1. one adsorbed Rh atom at an A-type step (square microfacet) of Rh(111) with an alternating Rh–Sn step edge: r²SCAN+rVV10 (remark: the slab's magnetism may be an artefact; the added element's arrangement is assumed) energy change for attachment to the step from the lower terrace, relative to the terrace site -1.233 eV
2. a single Ru adatom at an A step (with a square microfacet), with Mg in every third site of its edge, of Ru(0001): RPBE (remark: the adatom is metastable, as it's lower once it enters or rearranges the surface; the added element's arrangement is assumed) energy change for attachment to the step from the lower terrace, relative to the terrace site -0.937 eV
3. a single Ru adatom at a B step (with a triangular microfacet) of Co(0001): r²SCAN+rVV10 energy change for attachment to the step from the lower terrace, relative to the terrace site -0.849 eV
4. one adsorbed Ir atom at an A-type step (square microfacet) of Ir(111) with an alternating Ir–Cu step edge: r²SCAN+rVV10 (remark: the added element's arrangement is assumed) energy change for attachment to the step from the lower terrace, relative to the terrace site -1.307 eV
5. single Cu adatom at an W-substituted B-type step of Cu(111), with every second edge atom replaced by W: RPBE (remark: the adatom is partly embedded, or the surface buckles under it; the added element's arrangement is assumed) energy change for attachment to the step from the lower terrace, relative to the terrace site -0.849 eV
6. single cobalt adatom at an A-type step, with its square microfacet, on Al(111): PBEsol (remark: the adatom is metastable, as it's lower once it enters or rearranges the surface) energy change for attachment to the step from the lower terrace, relative to the terrace site -1.523 eV
7. a single Au adatom at a close-packed step of Mo(110): r²SCAN+rVV10 (remark: the slab's magnetism may be an artefact) energy change for attachment to the step from the lower terrace, relative to the terrace site -0.464 eV